{"formula": "Mn2Pd5Pt2", "sg": "P-1", "xc": "r2SCAN", "computed band gap [eV]": 0.00}
{"formula": "CaMgSe2", "sg": "R-3m", "xc": "HSE06", "computed band gap [eV]": 3.36}
{"formula": "BaSmTcN4", "sg": "P21/m", "xc": "HSE06", "remark": "4f levels left out", "computed band gap [eV]": 2.67}
{"formula": "GeHTe", "sg": "P-1", "xc": "HSE06", "computed band gap [eV]": 0.37}
{"formula": "Nb2N", "sg": "Pnnm", "xc": "HSE06", "computed band gap [eV]": 0.00, "measured": "Nb2N (phase not stated): band gap 0 eV (a metal, no gap)"}
{"formula": "Sc3IBr7", "sg": "Cm", "xc": "r2SCAN+rVV10", "computed band gap [eV]": 0.00}
{"formula": "RhSnS3", "sg": "P21/m", "xc": "HSE06", "computed band gap [eV]": 0.00}
{"formula": "RbLiNpTe3", "sg": "Cmcm", "xc": "HSE06", "computed band gap [eV]": 1.47}
{"formula": "Hf2Pd2In", "sg": "P4/mbm", "xc": "r2SCAN", "computed band gap [eV]": 0.00}
{"formula": "C9H15N3O", "sg": "P-1", "xc": "r2SCAN+rVV10", "computed band gap [eV]": 3.85}
{"formula": "BaYCuTe2Se", "sg": "Cmcm", "xc": "HSE06", "computed band gap [eV]": 1.27}
{"formula": "Pd2Cu5Al", "sg": "Pbam", "xc": "r2SCAN", "computed band gap [eV]": 0.00}
{"formula": "CH6BeCl3P", "sg": "Pc", "xc": "HSE06", "computed band gap [eV]": 6.71}
{"formula": "La2YScBi4", "sg": "P2/m", "xc": "HSE06", "computed band gap [eV]": 0.00}
{"formula": "Ti4C2SbTe", "sg": "P-6m2", "xc": "r2SCAN", "computed band gap [eV]": 0.00}
{"formula": "CsZn2AsH2", "sg": "Cmcm", "xc": "r2SCAN", "computed band gap [eV]": 2.09}
{"formula": "SrLaO2(O2)", "sg": "Cm", "xc": "HSE06", "computed band gap [eV]": 1.76}
{"formula": "SrHoInCl6", "sg": "P-31c", "xc": "r2SCAN+rVV10", "remark": "4f levels left out", "computed band gap [eV]": 3.85}
{"formula": "RbKAuP", "sg": "P21/m", "xc": "HSE06", "computed band gap [eV]": 1.46}
{"formula": "NaReO2F2", "sg": "Cmcm", "xc": "HSE06", "computed band gap [eV]": 0.00}
{"formula": "RhNb3Se6", "sg": "P6322", "xc": "HSE06", "computed band gap [eV]": 0.00}
{"formula": "Nb2WTe4Se2", "sg": "R3m", "xc": "HSE06", "computed band gap [eV]": 0.00}
{"formula": "RbCuInCl6", "sg": "C2", "xc": "HSE06", "computed band gap [eV]": 2.93}
{"formula": "RbHgSbCl6", "sg": "P312", "xc": "HSE06", "computed band gap [eV]": 3.40}